Task: estimate the PBEsol result for Al4Ba in I4/mmm, no. 139 (+3% biaxial strain in the (001) plane).
Answer: density of electronic states g(E) within roughly 0.2 eV on either side of the Fermi level 0.331 states/eV per atom, strain energy per atom 11.28 meV atom⁻¹ and mean in-plane stress (negative in compression) 2.286 GPa